beta-SiC, Ca_C defect, off-centre Ca configuration, q = +2, n_def = 1 × 10^20 cm^-3, phonon–electron scattering omitted / PBEsol (partly with r2SCAN force constants) + T-matrix and Boltzmann transport (remark: the same calculation in r2SCAN missed its lab check on dopants that give free carriers; the defect's scattering is probably a little low; may not be converged in the phonon mesh; from a small supercell, whose images affect the defect strongly) / phonon thermal conductivity at room temperature with mean free paths limited to 20 nm by boundary scattering: 25.4 W/m·K / phonon thermal conductivity at room temperature with mean free paths limited to 100 nm by boundary scattering: 48.4 W/m·K / phonon thermal conductivity at room temperature with mean free paths limited to 1000 nm by boundary scattering: 74.1 W/m·K